First-principles data

We ran DFT (r2SCAN) on SrAuO<sub>2</sub> in No. 12 and found that its total magnetic moment per atom is 0.00 Bohr magnetons per atom.
When PbBi2O4 in Pcc2 is calculated with optB86b-vdW, the energy per unit area required to peel a layer from the bulk is 20.8 meV/Å².
When CaYAlO<sub>4</sub> in No. 107 is calculated with DFT (r2SCAN), the ρ<sub>calc</sub> is 4.67 g/cm3, the ΔE vs. competing phases is 16 meV per atom and the E<sub>coh</sub> per atom is 6.52 eV atom⁻¹.
When LiIrAl<sub>2</sub> in No. 225 is calculated with r2SCAN+rVV10, the modulus of elasticity in shear is 70 GPa and the tensile modulus is 181 GPa.
We ran a calculation of effective masses (r2SCAN on HSE06's structure, without spin-orbit coupling) on SrGa<sub>12</sub>O<sub>19</sub> in No. 194 and found that its electron DOS mass is 0.28 m₀, its m*<sub>DOS</sub>,h is 3.20 m₀, its mean hole effective mass m<sub>h</sub>* is 2.96 m₀, its smallest splitting between the lowest and next conduction bands near the conduction band minimum is 0.30 eV, its lightest principal electron mass is 0.28 m₀ and its m*<sub>e</sub> along the heaviest axis is 0.30 m₀.
We ran r2SCAN+rVV10 on the (100) surface of Hg10GeTcSe4S8 in P1 and found that its surface formation energy is 0.24 J/m^2.
When Ba<sub>4</sub>TiBi<sub>4</sub> in No. 137 is calculated with r2SCAN+rVV10, the total magnetic moment per atom is 0.00 Bohr magnetons per atom.
We ran DFT (r2SCAN) on CaIn2O4 in Fd-3m and found that its V/N is 14.3 Å3/atom.
We ran DFT (r2SCAN) on Co2Ga2GeSb in R3m and found that its formation energy is -0.03 eV atom⁻¹.
We ran HSE06+D3 on SiPSe in No. 52 and found that its formation energy is -0.31 eV atom⁻¹.
We ran DFT (r2SCAN) on the LiTl<sub>11</sub>Pa<sub>4</sub>F<sub>32</sub>(211) surface in No. 44 and found that its surface formation energy is 0.16 J/m^2.
When PdInSn in No. 64 is calculated with DFT (r2SCAN), the V/N is 21.2 Å3/atom.
When Na<sub>8</sub>Li<sub>2</sub>H(CH<sub>3</sub>)(CN<sub>2</sub>)<sub>4</sub> in No. 2 is calculated with r2SCAN+rVV10, the self-trapping energy of the hole polaron is 1.92 eV and the STH level depth is 3.39 eV.
We ran DFT (r2SCAN) on SrLa<sub>2</sub>NiS<sub>2</sub> in No. 63 and found that its V/N is 25.6 Å3/atom.
When Zn2CrO4 in P4122 is calculated with DFT (r2SCAN), the V/N is 10.4 Å3/atom.
We ran r2SCAN0 on Sr<sub>8</sub>Ca<sub>7</sub>CrO<sub>16</sub> in No. 2 and found that its total magnetic moment per atom is 0.12 Bohr magnetons per atom.
We ran DFT (r2SCAN) on MnFeSn<sub>4</sub> in No. 83 and found that its modulus of elasticity in shear is 46 GPa and its tensile modulus is 111 GPa.
When the wurtzite BeTe(10-10) surface in No. 186 is calculated with HSE06, as a correction to r2SCAN+rVV10, the HSE06 ionization potential is 5.54 eV and the HSE06 electron affinity of the most stable surface is 2.65 eV.
We ran hybrid DFT (HSE06) on KAg(CN)<sub>2</sub> in No. 163 and found that its calculated energy gap is 4.06 eV.
We ran hybrid DFT (HSE06) on Hg<sub>3</sub>ZnS<sub>4</sub> in No. 63 and found that its calculated minimum vertical gap between the valence and conduction bands is 1.12 eV.
When SrPbSiO5 in C2/c is calculated with DFT (r2SCAN), the formation energy is -2.38 eV atom⁻¹.
We ran DFT (r2SCAN) on the (100) surface of K2NiSnSe4 in I4/mcm (no spin) and found that its ionization energy is 4.99 eV.
We ran DFT (r2SCAN) on the H interstitial (H<sub>i</sub>) in Pd<sub>2</sub>In<sub>3</sub> in No. 164 and found that its binding energy E<sub>b</sub> of one inserted H atom is -0.72 eV, its volume change on inserting one H atom is 4.2 Å^3 and its change in total magnetization of the cell upon insertion of one H atom is 0.00 Bohr magnetons.
When In<sub>2</sub>Ga<sub>7</sub>AlAs<sub>10</sub> in No. 1 is calculated with r2SCAN+rVV10, the total magnetic moment per atom is 0.00 Bohr magnetons per atom.
We ran hybrid DFT (HSE06) on Mo<sub>2</sub>Te<sub>3</sub>Se in No. 11 and found that its calculated energy gap is 1.12 eV.
When the (01-12) surface of NdMg2SbO6 in R-3 is calculated with DFT (r2SCAN), the surface formation energy is 1.39 J/m^2.
When Zr<sub>36</sub>Ni<sub>11</sub>N<sub>12</sub>Po in No. 25 is calculated with DFT (r2SCAN), the total magnetic moment per atom is 0.00 Bohr magnetons per atom.
When Mg7Ga8GeSe12S8 in P3m1 is calculated with HSE06+D3, the formation energy is -1.05 eV atom⁻¹.
When CaBi<sub>2</sub>Se<sub>4</sub> in No. 74 is calculated with DFT (r2SCAN), the total magnetic moment per atom is 0.00 Bohr magnetons per atom.
When Sc<sub>4</sub>Hf<sub>3</sub>S<sub>12</sub> in No. 12 is calculated with r2SCAN+D4, the bulk modulus B<sub>0</sub> is 39 GPa.
We ran r2SCAN+rVV10 on RbTaW<sub>2</sub>Se<sub>6</sub> in No. 193 and found that its calculated energy gap is 1.26 eV.
We ran DD-r2SCANH on Ca<sub>2</sub>SiS<sub>4</sub> in No. 62 and found that its calculated energy gap is 5.19 eV.